Q: What does our DFT code (PBE-D3) give for SiO2 chabazite containing 12 –S– linkages?
A: The refractive index is 1.671, the static permittivity is 4.32 and the density is 1.76 g/cm³.

Q: What does our DFT code (PBEsol) give for Si defect model 334813 (atoms added: 1 As and 1 B, atoms removed: 1 Si, net charge: +1)?
A: The energy from the start is -0.09 eV.

Task: estimate the a learned potential, on slabs that it relaxed and DFT didn't result for Sc4C2PI [R-3m].
Answer: share of the equilibrium shape on its main form of face, from slabs that a learned potential relaxed and DFT didn't 56 %, elongation of the equilibrium shape, from slabs that a learned potential relaxed and DFT didn't 1 and sphericity of the equilibrium shape, from slabs that a learned potential relaxed and DFT didn't 0.69

Q: What does HSE06+D3 give for Cs2Ba2Mg3C6O18 [R-3]?
A: The calculated band gap is 5.52 eV.

Q: What does NEVPT2 give for Na3Al3P4O16 [P21/c]?
A: The energy of Cr³⁺'s ⁴T2 band is 2.09 eV and the energy of Cr³⁺'s ⁴T1(F) band is 3.12 eV.

Q: What does r2SCAN give for Al5CuTi2 [P4/mmm]?
A: The net magnetic moment is 0.00 μB/atom.

Task: estimate the PBE against the same mixture result for In3Pt2 [P-3m1] (compare: mixture).
Answer: energy in PBE above the mixture of its competing phases 17 meV per atom

Q: What does r2SCAN give for the (0001) surface of Rb2Pt3CdTl4 [P6/mmm]?
A: The surface energy is 0.01 J/m2.

Q: What does PBE give for the (130) surface of Rb4LiSiO4 [I-4]?
A: The surface energy is 0.05 J/m2.

Q: What does VASP (r2SCAN) give for magnesium-doped GaP (dopant concentration 4×10¹⁶/cm³, strain −0.4%)?
A: The binding energy is 47.6 meV, the rms radius is 2.42 nm and the freeze-out temperature is 140 K.

Q: What does r2SCAN give for half-Heusler PtYSb?
A: The density is 9.44 g/cm³, the energy above competing phases is -173 meV/atom and the cohesive energy is 5.47 eV/atom.

Task: estimate the r2SCAN+rVV10 result for CuLuSrSe3 [Cmcm].
Answer: formation energy -1.76 eV/atom

Q: What does PBE give for an In5Y4Ba(001) slab [P4/mmm]?
A: The surface energy is 0.58 J/m2.

Q: What does r2SCAN (on a learned potential's structures, which DFT didn't relax again where its forces were small, with any size correction from that potential's own relaxations) give for cubic spinel Zn2GeO4 (ion: O, by: vacancy, directions: 1)?
A: The migration barrier for O by vacancies is 0.96 eV.

Task: estimate the a fit to the RPA's screening (on r2SCAN's bands) result for CsLiCl2 [P4/nmm].
Answer: inverse range of the screening 1.26 Å⁻¹

Q: What does HSE06 give for CsBO2 [Cmc21]?
A: The calculated band gap is 5.47 eV.